First-principles data

Calculations on a free-standing (100) film of 8 cation layers cut from tetragonal (P42/nmc) Hf0.5Zr0.5O2 (indexed on a 3.6 × 3.6 × 5.2 Å cell, Hf and Zr in alternate planes, with 3 × (O replaced by NH) on each face per 37 Å² cell) with HSE06 on r2SCAN+rVV10 geometries (remark: not checked against measurements; the bare film is only metastable; it may have no barrier to the lower form; only metastable) yield a formation energy per NH replacing one O of the pristine slab, using NH3 and producing H2O (negative if favorable) of 0.818 eV.

With LDA on r2SCAN+rVV10 geometries, we obtain for a freestanding ZrO2 membrane with (110) faces and 8 cation layers, derived from the tetragonal P42/nmc polymorph (hkl in the 3.6 × 3.6 × 5.2 Å cell setting, 2 H2O/26 Å² adsorbed on each face) (remark: the same calculation in r2SCAN+rVV10 missed its lab check; the bare film is only metastable) a mean H2O uptake energy per molecule, relative to the adsorbate-free film (negative if downhill) of -2.236 eV.

Calculations on a free-standing (101) film of 8 cation layers cut from polar orthorhombic (Pca21) HfO2 (polar axis c, with 1 × (Cl⁻ added on the positive face and H⁺ added on the negative face) per 36 Å² cell) with HSE06 on r2SCAN+rVV10 geometries (remark: not checked against measurements; the bare film is only metastable) yield an adsorption energy ΔE_ads of HCl on the bare slab, normalized per pair of surface charges added (negative if stabilizing) of -3.545 eV.